First-principles data

formula & symmetry & theory & quadrupole coupling size (Ni) [MHz] & highest NQR line (Ni) [MHz] & field gradient Vzz (I) [×10²¹ V/m²] & field gradient's asymmetry (I) & quadrupole coupling size (I) [MHz] & highest NQR line (I) [MHz] \\
\hline
hexagonal cesium nickel iodide CsNiI$_3$ & P6$_3$/mmc & r²SCAN+U+rVV10 & 1.69 & 0.852 & -26.9 & 0.56 & 448 & 128 \\